Compound	Space group	Method	Unscreened plasma energy of free electrons [eV]	Least unscreened plasma energy over polarisations [eV]	Lowest plasmon [eV]	Plasmonic quality −ε1/ε2 at 633 nm	Sunlight absorbed by an opaque piece [%]	Daylight through a 10 nm film [%]
BaScPt$_{2}$Ga$_{2}$	P-3m1	r2SCAN meta-GGA	4.05	2.07	11.63	0.14	43	38
Ca$_{4}$Au$_{3}$Si	Pmm2	r2SCAN meta-GGA	3.35	2.47	11.49	0.16	43	42